{"formula": "bare Mo(110) versus α-cristobalite SiO2(101) with 4.9 single silanols per nm²", "case": "initial uptake of MoCl5 with no inhibitor, precursor at 10 Pa", "xc": "transition-state theory on optB88-vdW//r2SCAN+rVV10 (no better than guessing on published processes)", "remark": "r2SCAN+rVV10 missed its lab check on sticking probabilities; first steps on ideal surfaces, not a film's selectivity; this approach missed its lab check on selectivity; uptake on Mo(110) may be too high; uptake on hydroxylated cristobalite may be too high", "log10 of the uptake rate on Mo(110) over that on hydroxylated cristobalite (250 °C)": 0.0, "log10 of the uptake rate on Mo(110) over that on hydroxylated cristobalite (400 °C)": 0.0, "log10 of the uptake rate on Mo(110) over that on hydroxylated cristobalite (550 °C)": 0.1}